Q: What does HSE06 on r2SCAN geometries give for a Ga atom (bonded to 4 O at 1.82 to 1.87 Å) in amorphous InGaZnO4 (cooled at 3 K/ps) (defect-free, quenched sample 8) (remark: such values missed their lab check; a learned potential made the glass; the sign means little, as η is near 1)?
A: The quadrupole coupling C_Q of ⁷¹Ga is -14.0 MHz.